Calculated properties

compound, symmetry, case, theory, result
InCuSiSe4, I-4, -, r2SCAN, formation energy from the elements -0.5 eV atom⁻¹
FeSnSe2O6, P2_1, -, r²SCAN+U+rVV10, formation energy from the elements -1.1 eV atom⁻¹
UPaLiO6, Pbcn, -, r2SCAN, formation energy from the elements -3.3 eV atom⁻¹
Fe8O15H6, C2, -, HSE06+D3, magnetic moment 0.0 μB per atom
CaNiN2, Pccm, -, r2SCAN, theoretical density 2.90 g/cm^3; energy above the lowest-energy combination of other phases 34 meV per atom; energy of cohesion 4.62 eV atom⁻¹; total DOS at the Fermi energy 0.08 per eV per atom
ZrMo2O5, P1, -, r2SCAN, maximum local moment m_max 0.42 μ_B; μ0M 0.00 T
Pb2Mg3Na2(112) surface, P-42c, -, r2SCAN, surface energy γ 0.4 J m⁻²
Sb, Cmce, start: HSE06, G0W0@HSE06 with spin-orbit coupling, classification margin from one-shot GW 0.15 eV; signed inversion gap at the G0W0 level (negative when bands are inverted) -0.15 eV; persistent inversion energy in the single-shot GW approximation -0.15 eV
MnMg2, P4/nmm, -, r2SCAN, magnetic moment 0.0 μB per atom
W3Te(001) surface, P4/nmm, -, r2SCAN, surface energy γ 0.1 J m⁻²
BiAuBa2, Fm-3m, -, r²SCAN+rVV10, formation energy from the elements -1.0 eV atom⁻¹
Mn3Hf2Si(0001) surface, P6_3/mmc, -, r2SCAN, WF 3.6 eV